compound & case & functional & mean length of the bonds involved in the stretch [Å] \\
\hline
α-cristobalite SiO2(101) with 4.9 single silanols per nm² & band of the O-H stretch of weakly hydrogen-bonded OH bonded to Si (one mode per cell) at the reacting site before the step Ta-O-H* + HfCl4 → Ta-O-HfCl3* + HCl (earlier: TaCl5 binds at O-H and loses Cl as HCl, then H2O replaces the grafted group's Cl with OH, releasing HCl (four times)), 1.6 nm² cell & rev-vdW-DF2 & 0.981 \\